Calculated properties

| Crystal | Symmetry | Functional | Result |
|---|---|---|---|
| cubic Rb2HgAsBr6(211) slab | Fm-3m | r2SCAN | work function 4.73 eV |
| Sr4MoO6 | R-3c | r2SCAN | shear modulus 48 GPa; Young's modulus 125 GPa |